1. BF3 adsorbed on bare TiN(100), coverage 0.86 per nm², intact: rev-vdW-DF2 shortest adsorbate–surface B–N distance 1.54 angstrom